Computed values

Crystal, Symmetry, Method, Result
hexagonal Sc2Tc3Fe, P6_3/mmc, DFT-r2SCAN, crystal density 7.46 g/cm3; E_hull (compound itself excluded from the hull) 3 meV/atom; cohesive energy Ec 5.53 eV atom⁻¹; Fermi-level density of states 0.76 per eV per atom
monoclinic Ag2HgSiTeS3, Cm, r2SCAN+rVV10, crystal density 5.84 g/cm3; E_hull (compound itself excluded from the hull) 68 meV/atom; cohesive energy Ec 3.27 eV atom⁻¹